First-principles data

According to PET-OMat-S (machine-learned potential), a neutral vanadium vacancy defect (Va_V) (site 1 of 3) in orthorhombic V3RuRh4 in Amm2, No. 38 (supercell size: 32 atoms, reference: pure elements) has a defect formation energy of 2.61 eV.
At the PBEsol level, a neutral hafnium vacancy defect (VHf) in cubic ScHfCuGa in F-43m, No. 216 (supercell size: 32 atoms, reference: pure elements) shows a defect formation energy of 1.46 eV.